Calculated properties

Formula & Symmetry & Case & Theory & Remark & Result & measured \\
\hline
ScTaN2O & Fmmm & - & HSE06 hybrid DFT & - & density 7.725 g/cm3; average distance from each atom to its closest neighbor 2.047 angstrom; a 7.574 angstrom; cell length b 7.640 angstrom; c 8.022 angstrom; mean bond length between the Sc site and its 8 nearest neighbours 2.522 angstrom & - \\
rhombohedral AgLuTe$_2$ & R$\bar{3}$m & - & HSE06 hybrid DFT & - & density 7.810 g/cm3; average distance from each atom to its closest neighbor 3.052 angstrom; a 4.330 angstrom; c 21.14 angstrom; mean bond length between the Ag site and its 6 nearest neighbours 3.070 angstrom & AgLuTe2 (trigonal, CuScS2 type, P3m1): density 8.06 g/cm³ (X-ray) \\
monoclinic Be$_3$SeTe$_2$ & Cc & - & r2SCAN meta-GGA & - & density 4.810 g/cm3; average distance from each atom to its closest neighbor 2.315 angstrom; a 6.736 angstrom; cell length b 11.66 angstrom; c 6.731 angstrom; β (conventional cell) 109.4 deg & - \\
cubic SrTlO$_3$ & Pm$\bar{3}$m & - & r2SCAN meta-GGA & - & density 7.460 g/cm3; average distance from each atom to its closest neighbor 2.290 angstrom; a 4.230 angstrom; mean bond length between the Sr site and its 12 nearest neighbours 2.991 angstrom & - \\
cubic NaLuRhSb & P$\bar{4}$3m & - & r2SCAN meta-GGA & - & density 8.464 g/cm3; average distance from each atom to its closest neighbor 2.851 angstrom; a 6.922 angstrom & - \\
tetragonal LaCo$_6$As$_2$ & P4/mmm & - & DFT (PBEsol) & - & density 8.463 g/cm3; average distance from each atom to its closest neighbor 2.430 angstrom; a 3.835 angstrom; c 8.569 angstrom; mean bond length between the La site and its 8 nearest neighbours 3.107 angstrom & - \\
tetragonal Hf$_5$Os$_4$Co & P4/mmm & - & DFT (PBEsol) & - & density 17.29 g/cm3; average distance from each atom to its closest neighbor 2.766 angstrom; a 3.218 angstrom; c 15.88 angstrom; Os-site bond distance averaged over the first neighbor shell 2.899 angstrom & - \\
monoclinic Cu$_2$SiSe$_3$ & Cm & Imm2 order & r2SCAN meta-GGA & - & density 5.236 g/cm3; average distance from each atom to its closest neighbor 2.327 angstrom & Cu2SiSe3 (β, monoclinic, Cc): density 5.237 g/cm³ (X-ray density) \\
trigonal CaBNO$_5$ & P3$_1$21 & - & r2SCAN meta-GGA & - & density 3.066 g/cm3; average distance from each atom to its closest neighbor 1.512 angstrom; a 6.441 angstrom; c 6.554 angstrom; mean bond length between the N site and its 4 nearest neighbours 1.413 angstrom & - \\
orthorhombic Cu$_2$CdSnSe$_3$Te & Aem2 & - & r2SCAN meta-GGA & - & density 5.781 g/cm3; average distance from each atom to its closest neighbor 2.496 angstrom; a 8.440 angstrom; cell length b 8.412 angstrom; c 11.70 angstrom & - \\
monoclinic Sr$_2$GaSiP & P2$_1$/m & - & r2SCAN meta-GGA & - & density 3.578 g/cm3; average distance from each atom to its closest neighbor 2.592 angstrom; a 7.490 angstrom; cell length b 4.212 angstrom; c 9.393 angstrom; β (conventional cell) 107.7 deg & - \\
hexagonal Ag$_2$Si$_3$ & P6$_3$/mmc & - & DFT (PBEsol) & - & density 5.571 g/cm3; average distance from each atom to its closest neighbor 2.513 angstrom; a 3.757 angstrom; c 14.63 angstrom; Si-site bond distance averaged over the first neighbor shell 2.601 angstrom & - \\
cubic Au$_2$CoSn & Fm$\bar{3}$m & - & DFT (PBEsol) & not the ground state & density 14.22 g/cm3; average distance from each atom to its closest neighbor 2.788 angstrom; a 6.438 angstrom; min. NN distance for Au 2.788 angstrom & - \\
Rb2Sc2Bi2S & I4/mmm & - & r2SCAN meta-GGA & - & density 5.049 g/cm3; average distance from each atom to its closest neighbor 2.940 angstrom; a 4.989 angstrom; c 18.79 angstrom; mean bond length between the S site and its 4 nearest neighbours 2.494 angstrom & - \\
tetragonal OsNi$_{12}$Ga$_3$ & P4/mmm & - & r2SCAN meta-GGA & - & density 10.29 g/cm3; average distance from each atom to its closest neighbor 2.487 angstrom; a 3.547 angstrom; c 14.16 angstrom; mean bond length between the Os site and its 12 nearest neighbours 2.502 angstrom & - \\
Si3CoPt4 & C2/m & - & DFT (PBEsol) & - & density 13.91 g/cm3; average distance from each atom to its closest neighbor 2.375 angstrom; a 9.483 angstrom; cell length b 3.487 angstrom; c 8.111 angstrom; β (conventional cell) 124.7 deg & - \\
tetragonal Zr$_4$Fe$_2$IrRh & P4/mmm & - & DFT (PBEsol) & - & density 9.686 g/cm3; average distance from each atom to its closest neighbor 2.779 angstrom; a 4.541 angstrom; c 6.414 angstrom; mean bond length between the Zr site and its 8 nearest neighbours 2.780 angstrom & - \\
orthorhombic ZnSnSeTe & Amm2 & - & r2SCAN+rVV10 & - & density 6.063 g/cm3; average distance from each atom to its closest neighbor 2.719 angstrom; a 4.244 angstrom; cell length b 4.045 angstrom; c 12.47 angstrom; mean bond length between the Zn site and its 5 nearest neighbours 2.915 angstrom & - \\
tetragonal In$_3$Ga$_2$N$_4$As & I$\bar{4}$m2 & - & r2SCAN meta-GGA & - & density 6.463 g/cm3; average distance from each atom to its closest neighbor 2.117 angstrom; a 3.528 angstrom; c 25.38 angstrom; mean bond length between the N site and its 4 nearest neighbours 2.095 angstrom & - \\
rhombohedral La$_2$RuAlO$_6$ & R$\bar{3}$ & - & r2SCAN meta-GGA & - & density 7.133 g/cm3; average distance from each atom to its closest neighbor 2.017 angstrom; a 5.556 angstrom; c 13.11 angstrom; mean bond length between the La site and its 6 nearest neighbours 2.566 angstrom & - \\
rhombohedral Fe$_2$AsCl & R3m & - & DFT (PBEsol) & - & density 6.181 g/cm3; average distance from each atom to its closest neighbor 2.277 angstrom; a 2.997 angstrom; c 23.01 angstrom; mean bond length between the Cl site and its 4 nearest neighbours 2.312 angstrom & - \\
Fe7Ni9 & I4/mmm & - & r2SCAN meta-GGA & not the ground state; doubtful & density 8.575 g/cm3; average distance from each atom to its closest neighbor 2.462 angstrom; a 7.297 angstrom; c 6.685 angstrom; mean bond length between the Ni site and its 12 nearest neighbours 2.509 angstrom & - \\
Co3IrNi4 & P4/mmm & - & r2SCAN meta-GGA & - & density 11.10 g/cm3; average distance from each atom to its closest neighbor 2.494 angstrom; a 2.508 angstrom; c 14.36 angstrom; mean bond length between the Ir site and its 12 nearest neighbours 2.580 angstrom & - \\
VPtSe2Te2 & P-6m2 & - & rev-vdW-DF2 & - & density 7.920 g/cm3; average distance from each atom to its closest neighbor 2.630 angstrom; a 3.604 angstrom; c 12.29 angstrom; mean bond length between the Pt site and its 6 nearest neighbours 2.565 angstrom & - \\